MnSnGeO6 (110) [P4_2nm], 2 O termination above O by r2SCAN+U → surface LUMO depth below the bulk conduction band minimum 0.79 eV, directionally averaged tensile surface stress 1.1 N/m
Hf2ON2 (112) [I4/mmm], Hf termination above ON2 by DFT-r2SCAN → surface LUMO depth below the bulk conduction band minimum 1.12 eV, directionally averaged tensile surface stress -0.5 N/m
MoSbOF9 [P21/c], (10-2) surface, ending in F over F by r2SCAN+rVV10 → surface LUMO depth below the bulk conduction band minimum 0.13 eV, directionally averaged tensile surface stress 0.0 N/m
magnesium zinc beryllium oxide MgZn2BeO4 [I-42m], (101) face, half a layer of Be termination above O by DFT-r2SCAN → surface LUMO depth below the bulk conduction band minimum 0.25 eV, directionally averaged tensile surface stress 0.3 N/m
Li6O(PO4)Br (110) [F-43m], 2 Li termination above O by DFT-r2SCAN → surface LUMO depth below the bulk conduction band minimum 0.97 eV, directionally averaged tensile surface stress 0.0 N/m
Dy2Co(SO4)2(TeO3)2 (001) [P-1], Dy termination above O by r2SCAN+U (remark: 4f levels left out) → surface LUMO depth below the bulk conduction band minimum 0.35 eV, directionally averaged tensile surface stress 0.8 N/m
tetragonal YOF (001), half a layer of F termination above Y by DFT-r2SCAN → surface LUMO depth below the bulk conduction band minimum 0.47 eV, directionally averaged tensile surface stress 0.5 N/m
alpha-Ca3N2 (111), 3 Ca termination above 3 Ca and 3 Ca by DFT-r2SCAN → surface LUMO depth below the bulk conduction band minimum 0.86 eV, directionally averaged tensile surface stress 1.3 N/m
CrSbSe3 (100) [Pnma], Sb termination above Se, Se, Cr and 2 Se by r2SCAN+rVV10 → surface LUMO depth below the bulk conduction band minimum 0.48 eV, directionally averaged tensile surface stress 0.5 N/m
anti-Ruddlesden-Popper Sr4P2O (101) [I4/mmm], half a layer of SrO termination above Sr by r2SCAN+rVV10 → surface LUMO depth below the bulk conduction band minimum 0.38 eV, directionally averaged tensile surface stress 0.4 N/m
lithium strontium phosphide LiSrP [P6_3/mmc], (0001) face, half a layer of Sr termination above LiP by DFT-r2SCAN (remark: The ionisation energy lies outside the usual range, so it may be wrong) → surface LUMO depth below the bulk conduction band minimum 1.26 eV, directionally averaged tensile surface stress -0.3 N/m
BaCuSi2O6 [I4/mmm], (001) surface, ending in half a plane of Ba over CuO4 by DFT-r2SCAN → surface LUMO depth below the bulk conduction band minimum 0.15 eV, directionally averaged tensile surface stress -0.7 N/m
CuGeF6 (111) [P-1], F termination above 2 F by DFT-r2SCAN → surface LUMO depth below the bulk conduction band minimum 0.68 eV, directionally averaged tensile surface stress 1.6 N/m
barium iron nitride Ba3FeN3 [P6_3/m], (10-11) face, Ba termination above Ba and N by DFT-r2SCAN → surface LUMO depth below the bulk conduction band minimum 0.17 eV, directionally averaged tensile surface stress 0.1 N/m
barium zinc oxide Ba3ZnO4 [R-3c], (0001) face, half a layer of O termination above Ba3ZnO3 by DFT-r2SCAN → surface LUMO depth below the bulk conduction band minimum 0.37 eV, directionally averaged tensile surface stress 0.5 N/m
hexagonal CuFeO2 (11-20), CuFeO2 termination above CuFeO2 by r2SCAN+U → surface LUMO depth below the bulk conduction band minimum 0.13 eV, directionally averaged tensile surface stress 0.6 N/m
CuAl2Si2O7F2 (010) [Pnma], F termination above Al by DFT-r2SCAN → surface LUMO depth below the bulk conduction band minimum 0.11 eV, directionally averaged tensile surface stress -0.3 N/m
MgB4O7 (110) [Cmcm], BO termination above 3 O by DFT-r2SCAN → surface LUMO depth below the bulk conduction band minimum 1.69 eV, directionally averaged tensile surface stress 1.5 N/m
VSiF6 [R-3], (01-12) surface, ending in F over 2 F by r2SCAN+U → surface LUMO depth below the bulk conduction band minimum 1.05 eV, directionally averaged tensile surface stress 0.4 N/m
lanarkite-type Pb2MoO5 (001), O termination above Mo by DFT-r2SCAN → surface LUMO depth below the bulk conduction band minimum 0.10 eV, directionally averaged tensile surface stress 0.2 N/m
beta-Cu2V2O7 (011) [C2/c], O termination above O and 3 O by DFT-r2SCAN → surface LUMO depth below the bulk conduction band minimum 0.32 eV, directionally averaged tensile surface stress 1.2 N/m
Ba3LaInO6 [R-3c], (11-20) surface, ending in 2 Ba over 2 O by DFT-r2SCAN → surface LUMO depth below the bulk conduction band minimum 0.56 eV, directionally averaged tensile surface stress 0.4 N/m
MgGeAs2 [I-42d], (110) surface, ending in As over MgGe by DFT-r2SCAN → surface LUMO depth below the bulk conduction band minimum 0.33 eV, directionally averaged tensile surface stress 0.7 N/m
ordered Ga0.875Al0.125Sb (100) [F-43m], half a layer of Ga termination above 4 Sb by r2SCAN+rVV10 → surface LUMO depth below the bulk conduction band minimum 0.20 eV, directionally averaged tensile surface stress 0.2 N/m